YHf2 (space group P6/mmm) / r²SCAN / density 9.89 g/cm³ / energy above competing phases 205 meV/atom / cohesive energy 5.41 eV/atom / states at Fermi level 0.95 per eV per atom